With r2SCAN meta-GGA, we obtain for an O vacancy near the interface of SiO2 on Si0.5Ge0.5(001) strained to Si (0.9 Å into the Si0.5Ge0.5 from interface 1, total charge 0, reaction: among the atoms of Si-Si + NH3, a step that breaks N-H and forms Si-H) (remark: one path at one site in one model; a more direct path may be much lower; not checked against measurements) an energy of the transition state relative to the neutral site alone and NH3 in the gas of 0.10 eV.